Simulation summary

## hexagonal Na₂ThF₆ (P-62m, hexagonal), (10-10) surface plane, slab thickness = 10.4 Å
DFT (PBEsol) results
surface energy: 0.2 J/m2

## cubic ReSTe (F-43m, cubic), (001) surface plane, slab thickness = 15.3 Å
DFT-LDA results
remark: doubtful: it includes the strain energy of another functional's geometry
surface energy: 0.8 J/m2

## tetragonal HfTi₃ (P4/mmm, tetragonal), (110) surface plane, slab thickness = 4.2 Å
DFT (PBE) results
surface energy: 1.4 J/m2

## Ga2AlPAs2 (Imm2), (010) surface, 6.0 Å film
SCAN results
remark: doubtful: it includes the strain energy of another functional's geometry
surface energy: 0.9 J/m2

## trigonal Cd₂PCl (P3m1, trigonal), (11-20) surface plane, slab thickness = 8.6 Å
DFT (PBEsol) results
surface energy: 0.2 J/m2

## tetragonal NiAgCu₂ (I-4m2, tetragonal), (100) surface plane, slab thickness = 5.5 Å
DFT (r2SCAN) results
surface energy: 1.6 J/m2

## WC-type niobium nitride, (11-20) surface plane, slab thickness = 4.4 Å
PET-OMAD-S (machine-learned potential) results
surface energy: 2.8 J/m2

## inverse Heusler Mn₂RuSi, (110) surface plane, slab thickness = 4.1 Å
DFT (PBE) results
surface energy: 2.3 J/m2

## orthorhombic TiGeO₄ (Cmmm, orthorhombic), (010) surface plane, slab thickness = 6.5 Å
rigid-ion Morse (force field) results
surface energy: 1.6 J/m2

## rhombohedral Al₂PSb (R3m, rhombohedral), (11-20) surface plane, slab thickness = 12.4 Å
PET-MAD-S 1.6 (machine-learned potential) results
surface energy: 0.6 J/m2

## InBP2 (R3m), (11-20) surface, 5.4 Å film
r2SCAN+rVV10 results
remark: doubtful: it includes the strain energy of another functional's geometry
surface energy: 0.4 J/m2

## fluorite-type cobalt disilicide (Fm-3m, cubic), (110) surface plane, slab thickness = 5.6 Å
DFT-LDA results
remark: doubtful: it includes the strain energy of another functional's geometry
surface energy: 2.1 J/m2

## Na4ZnCdS4 (I222), (001) surface, 21.8 Å film
PET-MAD-S 1.6+D3(BJ) (machine-learned potential) results
surface energy: 0.5 J/m2

## orthorhombic TiWAl (Fmm2, orthorhombic), (001) surface plane, slab thickness = 7.0 Å
PET-OMat-S (machine-learned potential) results
surface energy: 2.1 J/m2

## cubic NbCoPb (F-43m, cubic), (110) surface plane, slab thickness = 10.6 Å
DFT (PBE) results
remark: doubtful: it includes the strain energy of another functional's geometry
surface energy: 1.6 J/m2

## orthorhombic Hf₂NbTi₂C₅ (Imm2, orthorhombic), (010) surface plane, slab thickness = 8.9 Å
DFT (PBEsol) results
surface energy: 1.8 J/m2

## trigonal InAlSb₂ (P3m1, trigonal), (11-20) surface plane, slab thickness = 4.5 Å
DFT (PBEsol) results
surface energy: 0.4 J/m2

## orthorhombic Pd₂SiGe (Pmc2₁, orthorhombic), (010) surface plane, slab thickness = 6.2 Å
PET-MAD-S 1.6 (machine-learned potential) results
surface energy: 1.6 J/m2

## orthorhombic titanium monosilicide (TiSi) (Cmmm, orthorhombic), (010) surface plane, slab thickness = 10.3 Å
LDA (VWN) results
remark: doubtful: it includes the strain energy of another functional's geometry
surface energy: 1.5 J/m2

## BiSb3SeTe5 (Cm), (010) surface, 6.4 Å film
PBE+D4 results
remark: doubtful: it includes the strain energy of another functional's geometry
surface energy: 0.5 J/m2

## cubic cadmium selenide (F-43m, cubic), (110) surface plane, slab thickness = 8.7 Å
DFT (PBE) results
surface energy: 0.3 J/m2

## orthorhombic Hf₄ZrC₂N₃ (Imm2, orthorhombic), (010) surface plane, slab thickness = 4.6 Å
DFT (PBE) results
surface energy: 1.7 J/m2

## fcc iridium, (001) surface plane, slab thickness = 15.3 Å
MEAM (force field) results
surface energy: 2.9 J/m2

## monoclinic aluminum tantalate (AlTaO₄) (P2/c, monoclinic), (001) surface plane, slab thickness = 9.9 Å
MACE-MPA-0+D3(BJ) (machine-learned potential) results
surface energy: 1.6 J/m2

## trigonal Cd₂SeTe (P3m1, trigonal), (11-20) surface plane, slab thickness = 6.7 Å
DFT (PBEsol) results
surface energy: 0.3 J/m2

## W2Mo (P-3m1), (10-10) surface, 15.4 Å film
PET-OMAD-S (machine-learned potential) results
surface energy: 3.6 J/m2

## rock-salt niobium monocarbide, (110) surface plane, slab thickness = 9.4 Å
DFT (PBE) results
remark: doubtful: it includes the strain energy of another functional's geometry
surface energy: 3.0 J/m2
measured: NbC (Fm-3m): mean surface energy 2.35 J/m²

## rock-salt silver chloride, (001) surface plane, slab thickness = 14.0 Å
PBE+D3 results
remark: doubtful: it includes the strain energy of another functional's geometry
surface energy: 0.4 J/m2

## CoNiSi2 (Pmn21), (010) surface, 15.4 Å film
DFT-LDA results
surface energy: 3.1 J/m2

## beta-cobalt, (111) surface plane, slab thickness = 10.0 Å
DFT (PBEsol) results
remark: doubtful
surface energy: 3.1 J/m2
measured: Co (Fm-3m): mean surface energy 2.282 J/m² (high temperature, near melting point)

## rock-salt LaTe (Fm-3m), (110) surface, 6.8 Å film
rVV10 results
remark: doubtful: it includes the strain energy of another functional's geometry
surface energy: 0.9 J/m2

## In2AlP3 (Imm2), (010) surface, 18.2 Å film
PET-OMAD-S (machine-learned potential) results
surface energy: 0.7 J/m2